DFT results

At the r2SCAN+rVV10 level, Zn-Si co-doped wurtzite Al<sub>0.67</sub>Sc<sub>0.33</sub>N with 4.17% Zn and 4.17% Si on the cation sites (zero stress, one Al<sub>28</sub>Sc<sub>16</sub>Si<sub>2</sub>Zn<sub>2</sub>N<sub>48</sub> special quasirandom structure (SQS)) shows a mean Bader charge on Al atoms of 2.49 e, a mean Bader charge on Sc atoms of 1.88 e, a mean Bader charge on Si atoms of 3.12 e, a mean Bader charge on Zn atoms of 1.08 e and a mean Bader charge on N atoms of -2.26 e.